Calculated properties

r2SCAN predicts that the carbon-magnesium pair (CO–MgHf) in monoclinic HfO₂ (P2₁/c) (most favourable atomic arrangement for each defect charge) (remark: the supercell may bias an open shell's anisotropy; not checked against measurements) has an algebraically smallest eigenvalue of Pij, the elastic dipole tensor, in the 0 charge state (positive if the crystal expands) of -3.5 eV, a P2 (q = 0), elastic dipole tensor eigenvalue with P1 ≤ P2 ≤ P3 (positive for expansion) of 1.5 eV and a maximum eigenvalue of the elastic dipole tensor Pij for q = 0 (positive = expansive) of 8.2 eV.